r2SCAN gives La2Rh5Zn2Sn (space group P4/mbm) a mean Bader basin volume (La) of 19.4 Å³, a mean Bader basin volume (Rh) of 19.3 Å³, a mean Bader basin volume (Zn) of 11.7 Å³ and a mean Bader basin volume (Sn) of 19.0 Å³.

r2SCAN predicts that Er5Tl3 (space group No. 140) has a mean Bader basin volume (Er) of 20.8 Å³ and a mean Bader basin volume (Tl) of 38.9 Å³.

r2SCAN predicts that Y6Cu2Ag (space group Immm) has a mean Bader basin volume (Y) of 22.5 Å³, a mean Bader basin volume (Cu) of 28.2 Å³ and a mean Bader basin volume (Ag) of 41.1 Å³.

r2SCAN predicts that TlOs(SO4)2 (space group No. 12) has a mean Bader basin volume (Tl) of 30.6 Å³, a mean Bader basin volume (Os) of 13.3 Å³, a mean Bader basin volume (S) of 3.7 Å³ and a mean Bader basin volume (O) of 14.7 Å³.

r2SCAN+rVV10 predicts that C16H10F2O3 (space group No. 2) has a mean Bader basin volume (C) of 9.4 Å³, a mean Bader basin volume (H) of 6.1 Å³, a mean Bader basin volume (O) of 14.9 Å³ and a mean Bader basin volume (F) of 15.2 Å³.

r2SCAN predicts that YAg2In (space group No. 194) has a mean Bader basin volume (Y) of 16.6 Å³, a mean Bader basin volume (Ag) of 23.3 Å³ and a mean Bader basin volume (In) of 24.4 Å³.

r2SCAN predicts that Ga3Al2P3S3 (space group No. 25) has a mean Bader basin volume (Ga) of 14.3 Å³, a mean Bader basin volume (Al) of 5.6 Å³, a mean Bader basin volume (P) of 26.9 Å³ and a mean Bader basin volume (S) of 32.8 Å³.

r2SCAN predicts that Sc4OsCl4 (space group C2/c) has a mean Bader basin volume (Sc) of 11.8 Å³, a mean Bader basin volume (Os) of 34.6 Å³ and a mean Bader basin volume (Cl) of 27.7 Å³.

r2SCAN+U predicts that Fe3TiSn2(PO4)6 (space group No. 146) has a mean Bader basin volume (Fe) of 7.6 Å³, a mean Bader basin volume (Ti) of 6.6 Å³, a mean Bader basin volume (Sn) of 20.1 Å³, a mean Bader basin volume (P) of 2.8 Å³ and a mean Bader basin volume (O) of 15.5 Å³.

r2SCAN predicts that TaPd9In2 (space group No. 123) has a mean Bader basin volume (Ta) of 12.8 Å³, a mean Bader basin volume (Pd) of 16.2 Å³ and a mean Bader basin volume (In) of 14.8 Å³.

r2SCAN predicts that VCoNiIr (space group No. 47) has a mean Bader basin volume (V) of 8.8 Å³, a mean Bader basin volume (Co) of 10.8 Å³, a mean Bader basin volume (Ni) of 11.1 Å³ and a mean Bader basin volume (Ir) of 17.4 Å³.

r2SCAN predicts that YScSe3 (space group Cmcm) has a mean Bader basin volume (Y) of 15.3 Å³, a mean Bader basin volume (Sc) of 10.7 Å³ and a mean Bader basin volume (Se) of 30.8 Å³.